Relaxed structures from a DFT study of these cases:
- a regular Si-Si bond with added F near the interface of Si4O5N2 on Si(001)
- a regular Si-Si bond near the interface of Si4O5N2 on Si(001)

They can include metastable forms and reference structures, such as a clean host or a free molecule. Learned potentials proposed many of the starting structures, and made any amorphous part.

A periodic cell (FH6N22O54Si154, charge -1), relaxed in r2SCAN:
237
Lattice="11.5491 0 0 0 11.5491 0 -0.5436 -0.5228 28.8671" pbc="T T T"
O 10.883 7.25 0.147
O 0.397 11.318 0.288
O 3.291 11.335 0.329
Si 10.308 11.401 0.517
Si 9.22 3.788 0.592
O 5.229 6.009 0.619
Si 4.931 11.247 0.624
Si 2.252 3.562 0.711
Si 4.585 7.494 0.667
Si 9.447 7.424 0.998
Si 2.284 7.557 1.037
Si 1.834 11.353 1.138
Si 4.623 3.357 1.31
Si 9.603 1.77 1.835
O 5.564 8.095 1.822
Si 5.603 1.464 2.032
Si 9.55 9.558 1.967
Si 5.49 5.282 2.106
Si 1.828 5.504 2.065
Si 1.84 1.827 2.238
Si 9.382 5.492 2.224
Si 5.517 9.673 2.304
Si 1.833 9.413 2.384
Si 7.626 1.701 3.255
Si 11.381 1.818 3.433
Si 7.419 5.608 3.45
Si 11.413 5.552 3.423
Si 7.611 9.648 3.398
Si 3.765 1.737 3.527
Si 3.666 5.636 3.546
Si 11.346 9.437 3.518
Si 3.685 9.582 3.771
Si 7.51 3.635 4.737
Si 7.505 7.614 4.729
Si 7.592 -0.071 4.83
Si 11.35 7.484 4.823
Si 11.363 11.423 4.805
Si 3.72 3.687 4.858
Si 11.386 3.688 4.852
Si 3.686 7.551 4.931
Si 3.663 -0.055 5.04
Si 1.772 3.677 6.208
Si 5.639 3.664 6.201
Si 9.426 3.691 6.162
Si 1.719 7.546 6.215
Si 9.41 7.538 6.157
Si 5.645 7.565 6.207
Si 1.686 11.433 6.248
Si 5.664 11.418 6.226
Si 9.48 11.424 6.211
Si 5.649 5.617 7.546
Si 9.421 5.622 7.541
Si 1.704 9.488 7.547
Si 9.445 9.474 7.536
Si 1.728 1.784 7.6
Si 5.63 1.765 7.589
Si 9.46 1.787 7.573
Si 1.75 5.617 7.569
Si 5.63 9.486 7.567
Si 3.682 1.751 8.914
Si 7.539 1.758 8.943
Si 3.7 5.63 8.912
Si 7.533 5.624 8.947
Si 11.36 5.626 8.921
Si 3.651 9.494 8.873
Si 7.541 9.487 8.93
Si 11.359 9.494 8.92
Si 11.373 1.78 8.955
Si -0.174 -0.153 10.321
Si 3.66 -0.168 10.283
Si 7.526 -0.157 10.327
Si -0.173 3.695 10.294
Si 3.686 3.674 10.257
Si 7.523 3.679 10.277
Si -0.169 7.583 10.271
Si 3.661 7.594 10.254
Si 7.533 7.574 10.287
Si 9.438 3.643 11.618
Si 1.773 3.658 11.634
Si 5.597 3.683 11.629
Si 9.468 7.601 11.628
Si 5.583 7.655 11.611
Si 1.766 -0.169 11.689
Si 5.564 -0.16 11.664
Si 9.457 -0.15 11.689
Si 1.749 7.558 11.655
Si 9.482 5.612 12.844
Si 5.536 5.692 12.849
Si 5.561 1.757 13.019
Si 1.757 5.585 12.962
Si 1.747 1.757 13.06
Si 9.442 1.763 13.06
Si 1.802 9.462 13.079
Si 5.615 9.522 13.11
Si 9.45 9.493 13.073
Si 7.516 5.772 14.042
Si -0.212 5.436 14.249
Si 3.693 5.67 14.311
Si -0.184 1.71 14.441
Si 7.478 1.724 14.384
Si 3.673 1.812 14.438
Si -0.153 9.42 14.401
Si 3.712 9.457 14.526
Si 7.558 9.621 14.514
Si 7.326 3.858 15.287
Si -0.127 7.361 15.527
Si 7.528 7.546 15.591
Si -0.189 -0.234 15.813
Si 3.732 -0.103 15.815
Si -0.264 3.611 15.836
Si 3.609 3.805 15.751
Si 3.731 7.472 15.873
Si 7.622 -0.018 16.058
Si 9.066 3.854 16.746
Si 5.62 4.443 16.8
Si 9.485 7.076 16.773
Si 5.776 6.795 16.945
Si 1.682 6.873 16.927
Si 1.744 0.172 17.026
H 1.731 1.671 17.048
Si 1.7 4.367 17.067
Si 5.579 -0.046 17.304
N 9.283 5.422 17.413
Si 9.679 -0.038 17.485
O 8.303 2.755 17.78
O 1.365 7.836 18.231
O 5.359 10.104 18.203
O 6.04 3.951 18.349
N 5.651 1.339 18.426
N 9.772 7.625 18.414
O 6.275 6.971 18.506
O 9.481 10.227 18.462
O 10.23 1.113 18.555
Si 6.901 2.596 18.606
O 1.977 3.702 18.554
Si 9.695 5.998 18.948
Si 1.837 -0.063 19.359
Si 9.385 8.927 19.418
O 11.126 5.431 19.461
Si 4.422 9.932 19.544
N 3.555 -0.112 19.607
O 3.411 8.657 19.562
Si 1.802 8.363 19.688
Si 4.538 1.311 19.785
Si 7.13 7.057 19.883
N 1.039 1.477 19.959
Si 1.917 3.028 20.032
N 7.793 8.662 20.003
Si 10.862 1.312 20.058
O 7.403 2.321 20.11
N 8.476 5.918 20.122
N 1.18 9.979 20.051
N 3.481 2.512 20.567
O 1.35 7.09 20.68
O 7.562 -0.3 20.784
Si 0.435 5.69 20.823
O 10.367 9.009 20.761
O 5.409 9.704 20.803
O 10.605 -0.022 20.928
O 10.148 2.488 20.926
H 6.133 6.832 20.93
O 1.316 4.282 20.976
Si 7.015 9.748 21.055
Si 7.049 1.182 21.231
Si -0.105 10.173 21.183
N 5.369 1.144 21.334
Si 8.997 5.649 21.736
N 10.736 5.86 22.029
H 2.9 0.501 22.074
Si 3.88 1.591 22.065
O 8.607 4.156 22.223
Si 9.243 2.675 22.288
O 7.991 1.645 22.46
O 8.088 6.724 22.539
O 7.313 9.291 22.59
O 0.546 10.326 22.668
O 5.615 7.474 23.345
Si 7.211 7.839 23.309
O 3.96 2.016 23.633
O 10.148 2.474 23.603
Si 10.946 6.136 23.724
H 1.129 4.588 23.773
O 10.813 7.722 24.08
Si 0.999 10.869 24.158
N 0.827 5.394 24.307
O 3.187 8.131 24.308
O 2.508 -0.091 24.359
H 7.116 4.351 24.386
O 9.606 5.539 24.439
O 0.05 0.553 24.568
Si 4.667 7.553 24.654
Si 3.584 1.009 24.9
N 7.827 7.8 24.904
Si 10.49 1.655 24.957
N 7.001 5.135 25.009
N 0.851 9.483 25.142
Si 8.352 6.135 25.284
O 4.907 0.219 25.398
O 4.508 6.078 25.353
Si 10.888 8.734 25.357
Si 2.157 8.474 25.539
O 9.76 9.88 25.451
O 9.23 0.869 25.591
N 5.351 8.623 25.81
O 11.04 2.721 26.024
Si 1.327 5.486 25.966
Si 7.032 8.846 26.034
N 7.248 10.566 26.049
O 3.069 1.943 26.105
Si 5.686 5.222 26.092
F 7.679 2.907 26.247
O 1.76 7.033 26.163
Si 8.888 10.993 26.263
O 2.498 4.443 26.373
Si 5.859 -0.141 26.681
N 5.164 3.685 26.705
O 10.868 7.886 26.726
O 2.919 9.314 26.675
N 8.837 6.154 26.913
Si 3.473 3.274 26.983
N -0.032 5.209 27.01
Si 4.417 9.036 27.182
Si 6.526 2.801 27.326
Si -0.456 3.575 27.4
O 6.27 6.053 27.367
Si 10.434 6.477 27.413
O 6.227 1.227 27.463
O 7.435 8.383 27.544
Si 7.603 6.795 27.933
N 5.057 10.458 27.885
O 9.208 11.007 27.854
O 9.699 3.53 28.214
O 4.354 7.801 28.195
O 0.636 2.872 28.332
H 1.213 7.277 28.548
N 3.218 3.001 28.646
O 7.179 3.293 28.732

A periodic cell (FH6N22O54Si154, net moment 1 μB), relaxed in r2SCAN:
237
Lattice="11.5491 0 0 0 11.5491 0 -0.5436 -0.5228 28.8671" pbc="T T T"
O 10.881 7.249 0.152
O 0.391 11.346 0.308
O 3.291 11.319 0.327
Si 10.297 11.406 0.514
Si 9.257 3.799 0.601
O 5.139 6.018 0.617
Si 4.931 11.233 0.622
Si 2.224 3.569 0.669
Si 4.553 7.524 0.665
Si 5.166 3.347 0.91
Si 9.443 7.429 0.996
Si 2.257 7.592 1.023
Si 1.839 11.354 1.13
Si 9.586 1.77 1.841
O 5.546 8.075 1.835
Si 1.808 5.53 2.041
Si 9.544 9.562 1.961
Si 5.533 1.456 2.08
Si 5.455 5.272 2.087
Si 1.865 1.832 2.237
Si 9.373 5.502 2.229
Si 5.52 9.66 2.3
Si 1.811 9.426 2.39
Si 7.599 1.713 3.268
Si 11.381 1.855 3.424
Si 7.395 5.6 3.437
Si 11.402 5.553 3.428
Si 7.609 9.646 3.394
Si 3.64 5.59 3.542
Si 11.33 9.449 3.519
Si 3.744 1.73 3.603
Si 3.68 9.568 3.755
Si 7.498 3.641 4.745
Si 7.496 7.608 4.717
Si 7.582 -0.072 4.825
Si 11.351 7.493 4.818
Si 11.368 11.443 4.79
Si 3.708 3.685 4.911
Si 11.382 3.701 4.867
Si 3.687 7.53 4.908
Si 3.651 -0.087 5.048
Si 9.405 7.531 6.145
Si 9.479 -0.107 6.197
Si 1.754 3.679 6.237
Si 5.644 3.67 6.224
Si 9.416 3.696 6.17
Si 1.723 7.538 6.206
Si 5.639 7.558 6.2
Si 5.659 11.423 6.229
Si 1.675 -0.112 6.254
Si 9.417 5.627 7.547
Si 1.706 9.481 7.545
Si 9.444 9.479 7.517
Si 1.722 1.78 7.617
Si 5.625 1.764 7.601
Si 9.453 1.79 7.578
Si 1.745 5.624 7.584
Si 5.647 5.625 7.561
Si 5.618 9.483 7.564
Si 3.677 1.752 8.927
Si 3.696 5.633 8.923
Si 11.353 5.629 8.931
Si 3.647 9.495 8.879
Si 7.539 9.491 8.919
Si 11.355 9.49 8.913
Si 7.535 1.759 8.951
Si 11.363 1.779 8.965
Si 7.532 5.629 8.957
Si -0.179 -0.159 10.321
Si 3.656 -0.168 10.291
Si 7.522 -0.159 10.329
Si -0.179 3.695 10.301
Si 3.682 3.676 10.267
Si 7.519 3.681 10.283
Si -0.175 7.587 10.276
Si 3.658 7.596 10.262
Si 7.53 7.583 10.287
Si 9.433 3.645 11.625
Si 1.768 3.659 11.641
Si 5.594 3.685 11.636
Si 9.462 7.607 11.635
Si 5.581 7.661 11.617
Si 1.76 -0.17 11.694
Si 5.561 -0.16 11.669
Si 9.453 -0.153 11.692
Si 1.744 7.561 11.661
Si 9.477 5.615 12.848
Si 5.533 5.696 12.855
Si 5.558 1.759 13.024
Si 1.751 5.588 12.968
Si 1.741 1.757 13.065
Si 9.438 1.763 13.065
Si 1.798 9.463 13.088
Si 5.611 9.524 13.119
Si 9.445 9.495 13.083
Si 7.512 5.776 14.049
Si -0.218 5.437 14.256
Si 3.688 5.674 14.316
Si -0.189 1.71 14.448
Si 7.475 1.725 14.39
Si 3.668 1.814 14.443
Si -0.157 9.421 14.409
Si 3.707 9.46 14.535
Si 7.552 9.625 14.523
Si 7.322 3.859 15.293
Si -0.132 7.362 15.534
Si 7.523 7.549 15.598
Si -0.193 -0.233 15.819
Si 3.728 -0.099 15.823
Si -0.271 3.612 15.844
Si 3.604 3.808 15.754
Si 3.726 7.474 15.881
Si 7.615 -0.014 16.067
Si 9.059 3.856 16.757
Si 5.615 4.446 16.805
Si 9.48 7.08 16.782
Si 1.677 6.876 16.935
Si 1.739 0.175 17.033
H 1.724 1.674 17.049
Si 5.772 6.799 16.953
Si 1.696 4.368 17.075
Si 5.572 -0.041 17.318
N 9.277 5.425 17.419
Si 9.674 -0.038 17.491
O 8.294 2.757 17.789
O 1.358 7.837 18.237
O 5.349 10.107 18.211
N 5.643 1.341 18.441
O 6.032 3.954 18.353
N 9.766 7.628 18.421
O 6.27 6.973 18.512
O 9.472 10.229 18.468
O 10.227 1.114 18.556
Si 6.892 2.6 18.617
O 1.975 3.704 18.56
Si 9.69 6.001 18.955
Si 1.832 -0.059 19.368
Si 9.378 8.93 19.427
O 11.12 5.434 19.468
N 3.548 -0.109 19.621
O 3.403 8.66 19.569
Si 4.414 9.934 19.554
Si 1.794 8.366 19.695
Si 4.53 1.314 19.802
Si 7.124 7.061 19.891
N 1.033 1.481 19.965
Si 1.912 3.031 20.04
N 7.787 8.664 20.012
Si 10.856 1.316 20.059
O 7.39 2.328 20.124
N 8.47 5.921 20.13
N 1.173 9.983 20.056
N 3.473 2.516 20.583
O 1.342 7.094 20.687
O 7.551 -0.296 20.795
Si 0.431 5.692 20.827
O 10.36 9.015 20.77
O 5.401 9.705 20.812
O 10.599 -0.015 20.935
O 10.137 2.495 20.92
H 6.129 6.836 20.939
O 1.312 4.286 20.983
Si 7.006 9.751 21.062
Si 7.039 1.185 21.243
Si -0.111 10.179 21.188
N 5.358 1.148 21.355
Si 8.993 5.648 21.74
N 10.733 5.856 22.038
H 2.888 0.511 22.097
Si 3.869 1.6 22.082
O 8.6 4.158 22.232
Si 9.236 2.677 22.282
O 7.986 1.646 22.468
O 8.088 6.719 22.554
O 7.304 9.29 22.599
O 0.544 10.333 22.674
Si 7.209 7.837 23.312
O 5.615 7.462 23.356
O 10.151 2.471 23.591
O 3.94 2.03 23.656
Si 10.944 6.132 23.73
H 1.162 4.614 23.769
O 10.81 7.718 24.087
Si 0.997 10.872 24.162
N 0.831 5.396 24.32
O 3.184 8.131 24.315
O 2.505 -0.086 24.385
H 7.078 4.377 24.372
O 9.607 5.534 24.456
O 0.049 0.554 24.581
Si 4.663 7.551 24.66
Si 3.576 1.019 24.919
Si 10.484 1.656 24.944
N 7.828 7.799 24.91
N 6.989 5.137 25.029
N 0.847 9.484 25.146
Si 8.347 6.132 25.288
O 4.907 0.241 25.417
O 4.495 6.082 25.375
Si 10.885 8.735 25.356
Si 2.155 8.482 25.542
O 9.759 9.883 25.452
O 9.227 0.877 25.594
N 5.351 8.626 25.812
O 11.033 2.734 26.005
Si 1.33 5.5 25.974
Si 7.034 8.846 26.034
N 7.25 10.565 26.049
O 3.062 1.94 26.147
Si 5.674 5.227 26.11
F 7.658 2.913 26.238
O 1.767 7.043 26.182
Si 8.889 10.998 26.258
O 2.487 4.449 26.423
Si 5.872 -0.134 26.682
N 5.147 3.687 26.738
O 10.86 7.889 26.73
O 2.918 9.328 26.676
N 8.829 6.148 26.922
Si 3.457 3.274 27.014
N -0.029 5.218 27.016
Si 4.417 9.051 27.176
Si 6.527 2.804 27.342
Si -0.448 3.583 27.372
O 6.257 6.049 27.394
Si 10.426 6.481 27.414
O 6.268 1.22 27.475
O 7.428 8.383 27.548
Si 7.596 6.797 27.936
N 5.062 10.469 27.888
O 9.21 11.012 27.852
O 9.752 3.529 28.244
O 4.355 7.827 28.204
O 0.661 2.852 28.284
H 1.187 7.301 28.535
N 3.224 2.99 28.719
O 7.245 3.329 28.709

A periodic cell (FH6N22O54Si154, charge +1), relaxed in r2SCAN:
237
Lattice="11.5491 0 0 0 11.5491 0 -0.5436 -0.5228 28.8671" pbc="T T T"
O 10.941 7.271 0.166
F 6.466 3.208 0.256
O 3.292 11.331 0.282
O 0.377 11.355 0.267
Si 9.378 3.825 0.481
Si 10.281 11.402 0.47
Si 2.226 3.549 0.608
O 5.191 5.994 0.645
Si 4.583 7.507 0.642
Si 4.929 11.247 0.588
Si 9.488 7.447 0.991
Si 2.274 7.579 0.981
Si 1.831 11.344 1.081
Si 5.002 3.319 1.198
Si 9.51 1.776 1.77
O 5.532 8.074 1.841
Si 9.543 9.577 1.946
Si 1.748 5.522 1.977
Si 5.432 1.371 2.231
Si 1.8 1.824 2.193
Si 5.398 5.346 2.189
Si 9.294 5.497 2.17
Si 1.803 9.418 2.345
Si 5.515 9.67 2.276
Si 7.561 1.724 3.281
Si 11.311 1.862 3.38
Si 11.342 5.538 3.378
Si 7.603 9.658 3.377
Si 7.375 5.612 3.464
Si 11.327 9.453 3.496
Si 3.533 5.613 3.555
Si 3.61 1.725 3.667
Si 3.658 9.588 3.722
Si 7.477 7.63 4.718
Si 7.564 -0.071 4.823
Si 7.471 3.646 4.758
Si 11.344 3.701 4.837
Si 11.318 7.487 4.783
Si 11.337 11.448 4.764
Si 3.656 3.706 4.927
Si 3.641 7.56 4.901
Si 3.592 11.441 5.073
Si 9.388 7.538 6.138
Si 9.46 -0.106 6.191
Si 1.701 3.687 6.239
Si 5.608 3.678 6.223
Si 9.396 3.699 6.168
Si 1.678 7.545 6.196
Si 5.606 7.564 6.185
Si 5.628 11.432 6.218
Si 1.619 -0.114 6.266
Si 9.398 5.633 7.541
Si 9.425 9.482 7.514
Si 1.692 1.786 7.617
Si 5.598 1.769 7.596
Si 9.435 1.792 7.574
Si 1.712 5.634 7.58
Si 5.621 5.634 7.555
Si 1.661 9.478 7.55
Si 5.587 9.488 7.553
Si 3.652 1.756 8.923
Si 7.514 1.763 8.943
Si 3.67 5.637 8.916
Si 7.511 5.635 8.949
Si 11.328 5.636 8.934
Si 3.617 9.499 8.871
Si 7.514 9.495 8.909
Si 11.324 9.491 8.925
Si 11.339 1.783 8.97
Si 3.637 -0.165 10.286
Si 7.505 -0.155 10.322
Si 11.353 -0.154 10.326
Si -0.195 3.701 10.303
Si 3.665 3.682 10.263
Si 7.504 3.686 10.278
Si 3.639 7.6 10.256
Si 7.513 7.587 10.281
Si 11.354 7.589 10.285
Si 9.418 3.649 11.625
Si 1.755 3.663 11.642
Si 5.58 3.689 11.632
Si 9.441 7.609 11.637
Si 5.565 7.664 11.61
Si 1.747 -0.167 11.695
Si 5.546 -0.157 11.664
Si 9.434 -0.149 11.692
Si 1.731 7.563 11.661
Si 9.465 5.618 12.852
Si 5.524 5.7 12.851
Si 5.55 1.762 13.021
Si 1.745 5.591 12.969
Si 1.736 1.759 13.066
Si 9.429 1.765 13.065
Si 1.794 9.466 13.086
Si 5.603 9.527 13.114
Si 9.435 9.498 13.082
Si 7.5 5.778 14.051
Si -0.224 5.441 14.255
Si 3.685 5.677 14.317
Si -0.192 1.711 14.447
Si 7.468 1.728 14.389
Si 3.665 1.814 14.446
Si -0.162 9.423 14.403
Si 3.705 9.461 14.536
Si 7.544 9.627 14.521
Si 7.319 3.862 15.296
Si -0.128 7.368 15.532
Si 7.52 7.552 15.601
Si -0.184 -0.236 15.816
Si 3.735 -0.1 15.828
Si -0.267 3.615 15.841
Si 3.608 3.811 15.755
Si 3.73 7.476 15.885
Si 7.62 -0.014 16.063
Si 9.066 3.861 16.752
Si 5.619 4.444 16.816
Si 9.485 7.088 16.777
Si 1.679 6.885 16.94
Si 1.748 0.167 17.039
Si 5.777 6.797 16.963
H 1.729 1.666 17.057
Si 1.7 4.374 17.072
Si 5.586 -0.045 17.321
N 9.293 5.431 17.413
Si 9.685 -0.038 17.483
O 8.308 2.762 17.787
O 1.368 7.851 18.243
O 5.373 10.106 18.223
N 5.662 1.337 18.445
O 6.042 3.949 18.362
N 9.785 7.634 18.418
O 10.251 1.123 18.535
O 6.289 6.965 18.521
O 9.479 10.238 18.473
Si 6.909 2.597 18.618
O 1.986 3.703 18.555
Si 9.721 6.005 18.944
Si 1.855 -0.062 19.376
Si 9.397 8.934 19.427
O 11.153 5.439 19.457
N 3.572 -0.111 19.633
O 3.424 8.661 19.574
Si 4.439 9.931 19.565
Si 1.815 8.372 19.7
Si 4.554 1.312 19.805
Si 7.154 7.049 19.891
Si 10.879 1.322 20.036
N 1.057 1.481 19.963
Si 1.936 3.03 20.032
N 7.81 8.654 20.02
O 7.418 2.315 20.122
N 8.51 5.915 20.128
N 1.198 9.987 20.085
N 3.497 2.52 20.579
O 1.374 7.094 20.69
O 7.569 -0.31 20.818
Si 0.469 5.691 20.812
O 10.377 9.023 20.775
O 5.423 9.693 20.829
O 10.603 -0.006 20.909
O 10.165 2.503 20.9
O 1.349 4.289 20.98
H 6.173 6.814 20.951
Si 7.029 9.735 21.074
Si 7.062 1.178 21.245
Si -0.105 10.197 21.192
N 5.382 1.156 21.364
Si 9.047 5.627 21.726
N 10.783 5.844 22.035
H 2.914 0.526 22.111
Si 3.891 1.617 22.08
O 8.643 4.147 22.239
Si 9.272 2.663 22.266
O 8.017 1.643 22.468
O 8.138 6.669 22.572
O 7.346 9.258 22.609
O 0.51 10.4 22.698
Si 7.265 7.799 23.303
O 5.674 7.414 23.352
O 10.197 2.442 23.57
O 3.953 2.066 23.658
H 1.414 4.798 23.684
Si 11.013 6.116 23.722
O 10.85 7.701 24.09
Si 0.994 10.906 24.183
H 7.077 4.431 24.285
N 0.915 5.406 24.32
O 3.249 8.099 24.31
O 2.497 -0.038 24.386
O 9.703 5.492 24.472
O 0.055 0.564 24.704
Si 4.726 7.518 24.654
Si 3.596 1.039 24.905
N 7.867 7.713 24.912
Si 10.459 1.668 24.956
N 0.9 9.482 25.129
N 7.153 4.928 25.164
O 4.625 6.025 25.343
Si 8.441 6.064 25.308
Si 10.939 8.732 25.343
O 4.919 0.213 25.35
O 9.812 9.886 25.419
Si 2.223 8.502 25.526
O 9.166 0.896 25.558
N 5.401 8.593 25.812
O 10.873 2.782 26.048
Si 1.427 5.533 25.965
Si 7.087 8.792 26.01
N 7.285 10.505 25.967
Si 5.773 5.189 26.135
O 3.139 1.938 26.181
O 1.868 7.068 26.201
Si 8.905 10.986 26.205
O 2.59 4.486 26.445
Si 5.932 -0.157 26.567
O 2.99 9.366 26.647
O 10.921 7.909 26.733
N 5.192 3.677 26.777
N 8.917 6.132 26.94
N 0.072 5.253 27
Si 3.486 3.272 27.055
O 6.518 1.248 27.153
Si 4.478 9.07 27.165
Si -0.3 3.615 27.363
O 6.333 6.025 27.415
Si 10.509 6.498 27.426
Si 6.44 2.789 27.511
O 7.488 8.373 27.532
O 9.203 11.005 27.804
Si 7.674 6.795 27.935
N 5.116 10.529 27.854
O 0.94 2.82 28.033
O 7.841 3.381 27.986
O 4.411 7.852 28.21
H 1.231 7.319 28.489
O 10.223 3.626 28.599
N 3.313 2.975 28.788

A periodic cell (FH6N22O54Si154, charge +1), relaxed in r2SCAN:
237
Lattice="11.5491 0 0 0 11.5491 0 -0.5436 -0.5228 28.8671" pbc="T T T"
O 10.881 7.233 0.153
O 3.302 11.338 0.318
O 0.395 11.355 0.286
Si 10.299 11.4 0.488
Si 9.199 3.777 0.602
O 5.16 5.978 0.627
Si 4.563 7.49 0.64
Si 4.936 11.192 0.584
Si 2.171 3.58 0.672
Si 9.44 7.43 0.983
Si 2.264 7.585 0.996
Si 5.001 3.334 1.123
Si 1.841 11.354 1.106
Si 9.596 1.761 1.831
O 5.546 8.045 1.821
Si 9.554 9.562 1.943
Si 5.65 1.402 2.026
Si 1.784 5.545 2.035
Si 5.452 5.33 2.146
Si 1.844 1.835 2.218
Si 9.354 5.501 2.21
Si 5.53 9.633 2.28
Si 1.816 9.424 2.361
Si 7.65 1.717 3.297
Si 11.378 1.861 3.427
Si 11.381 5.558 3.421
Si 7.621 9.646 3.376
Si 3.768 1.811 3.53
Si 7.412 5.607 3.464
Si 11.339 9.454 3.501
Si 3.602 5.618 3.561
Si 3.686 9.58 3.721
Si 7.502 7.624 4.721
Si 7.602 -0.083 4.824
Si 7.506 3.648 4.762
Si 11.351 7.503 4.806
Si 11.38 11.445 4.777
Si 3.717 3.713 4.917
Si 11.385 3.711 4.862
Si 3.688 7.564 4.91
Si 3.695 -0.051 4.982
Si 9.414 7.541 6.144
Si 1.711 -0.076 6.21
Si 5.673 -0.107 6.213
Si 9.499 -0.105 6.194
Si 1.755 3.691 6.234
Si 5.651 3.681 6.231
Si 9.43 3.703 6.177
Si 1.721 7.552 6.198
Si 5.643 7.571 6.197
Si 9.426 5.638 7.547
Si 1.732 9.51 7.517
Si 9.456 9.487 7.515
Si 1.734 1.791 7.608
Si 5.631 1.772 7.599
Si 9.462 1.793 7.575
Si 1.755 5.639 7.578
Si 5.654 5.639 7.561
Si 5.62 9.499 7.554
Si 3.685 1.76 8.924
Si 7.544 1.766 8.947
Si 3.703 5.643 8.921
Si 11.364 5.639 8.927
Si 3.655 9.507 8.874
Si 7.545 9.505 8.91
Si 11.376 9.51 8.895
Si 11.375 1.785 8.958
Si 7.54 5.64 8.954
Si 3.664 -0.16 10.289
Si 7.529 -0.15 10.326
Si -0.167 -0.15 10.317
Si -0.167 3.703 10.293
Si 3.69 3.685 10.263
Si 7.527 3.69 10.279
Si -0.157 7.603 10.262
Si 3.667 7.606 10.257
Si 7.537 7.595 10.28
Si 1.777 3.666 11.637
Si 5.603 3.692 11.632
Si 9.444 3.651 11.617
Si 9.474 7.621 11.621
Si 5.59 7.669 11.612
Si 1.769 -0.163 11.692
Si 5.569 -0.153 11.666
Si 9.462 -0.146 11.686
Si 1.754 7.569 11.657
Si 9.489 5.625 12.836
Si 5.541 5.703 12.85
Si 5.566 1.766 13.02
Si 1.759 5.594 12.963
Si 1.75 1.763 13.062
Si 9.447 1.769 13.058
Si 1.807 9.47 13.084
Si 5.619 9.531 13.116
Si 9.454 9.502 13.077
Si 7.523 5.782 14.04
Si -0.211 5.442 14.249
Si 3.696 5.68 14.311
Si -0.181 1.714 14.443
Si 7.484 1.73 14.384
Si 3.676 1.818 14.44
Si -0.149 9.425 14.404
Si 3.716 9.465 14.532
Si 7.56 9.63 14.518
Si 7.332 3.865 15.285
Si -0.124 7.366 15.529
Si 7.531 7.553 15.592
Si 3.612 3.813 15.749
Si -0.185 -0.231 15.814
Si 3.734 -0.094 15.82
Si -0.263 3.616 15.839
Si 3.732 7.478 15.878
Si 7.621 -0.009 16.063
Si 9.065 3.856 16.754
Si 5.624 4.447 16.8
Si 9.487 7.082 16.776
Si 5.779 6.801 16.947
Si 1.682 6.877 16.933
Si 1.746 0.176 17.03
H 1.729 1.675 17.045
Si 1.703 4.37 17.072
Si 5.577 -0.039 17.317
N 9.287 5.426 17.412
Si 9.679 -0.038 17.485
O 8.3 2.758 17.785
O 1.359 7.834 18.235
O 5.353 10.107 18.205
O 6.039 3.953 18.346
N 5.649 1.34 18.443
N 9.772 7.629 18.415
O 10.235 1.113 18.548
O 6.279 6.972 18.505
O 9.473 10.23 18.462
Si 6.898 2.599 18.616
O 1.982 3.704 18.556
Si 9.699 6.002 18.948
Si 1.838 -0.06 19.366
Si 9.382 8.931 19.421
O 11.128 5.435 19.464
Si 4.418 9.932 19.548
N 3.554 -0.11 19.621
O 3.407 8.658 19.561
Si 1.799 8.364 19.692
Si 4.536 1.312 19.804
Si 7.132 7.057 19.883
N 1.04 1.479 19.959
Si 1.918 3.03 20.036
N 7.793 8.661 20.009
Si 10.863 1.314 20.051
O 7.395 2.324 20.123
N 8.481 5.919 20.123
N 1.178 9.982 20.055
N 3.477 2.514 20.585
O 1.347 7.093 20.688
O 7.552 -0.302 20.799
Si 0.44 5.689 20.823
O 10.362 9.014 20.765
O 5.402 9.699 20.808
O 10.605 -0.014 20.931
O 10.143 2.494 20.909
H 6.139 6.829 20.934
O 1.32 4.284 20.98
Si 7.006 9.744 21.057
Si 7.042 1.18 21.242
Si -0.109 10.178 21.182
N 5.361 1.149 21.362
Si 9.003 5.636 21.729
N 10.742 5.839 22.039
H 2.893 0.508 22.103
Si 3.869 1.601 22.084
O 8.605 4.15 22.228
Si 9.242 2.669 22.27
O 7.994 1.64 22.467
O 8.095 6.695 22.558
O 7.294 9.273 22.595
O 0.538 10.325 22.675
O 5.618 7.42 23.349
Si 7.209 7.817 23.297
O 10.163 2.459 23.577
O 3.925 2.033 23.665
Si 10.95 6.096 23.731
H 1.199 4.602 23.758
O 10.819 7.681 24.102
Si 0.991 10.857 24.161
H 7.035 4.417 24.311
N 0.831 5.348 24.334
O 3.178 8.093 24.31
O 2.495 -0.093 24.395
O 9.612 5.503 24.462
O 0.043 0.534 24.598
Si 4.661 7.517 24.643
Si 3.567 1.011 24.916
Si 10.473 1.639 24.928
N 7.831 7.78 24.898
N 6.993 5.107 25.047
N 0.849 9.463 25.144
Si 8.351 6.115 25.278
O 4.902 0.223 25.395
O 4.491 6.053 25.379
Si 10.887 8.714 25.354
O 9.758 9.861 25.445
Si 2.149 8.45 25.535
O 9.206 0.859 25.561
N 5.352 8.6 25.789
O 10.997 2.71 26.012
Si 1.324 5.467 25.985
Si 7.034 8.828 26.012
N 7.245 10.548 26.032
Si 5.676 5.212 26.117
O 3.078 1.917 26.178
O 1.759 7.012 26.184
Si 8.885 10.982 26.233
F 7.71 2.906 26.272
O 2.487 4.43 26.484
Si 5.865 -0.157 26.653
O 10.861 7.887 26.743
O 2.916 9.288 26.676
N 5.153 3.669 26.762
N 8.825 6.141 26.917
Si 3.468 3.251 27.035
N -0.049 5.199 27.018
Si 4.421 9.016 27.151
Si 6.538 2.776 27.31
Si -0.497 3.572 27.365
O 6.26 6.024 27.405
Si 10.421 6.475 27.411
O 6.234 1.206 27.457
O 7.416 8.376 27.535
O 9.204 11.015 27.833
Si 7.595 6.795 27.926
N 5.062 10.44 27.862
O 9.693 3.502 28.238
O 4.377 7.796 28.19
O 0.639 2.859 28.274
H 1.195 7.286 28.506
N 3.241 2.964 28.771
O 7.136 3.256 28.759
